Formula	Method	Shortest Cu-Cu contact [angstrom]
Σ5 (110)/(7-10)[001] asymmetric tilt grain boundary in fcc Cu	r²SCAN	2.31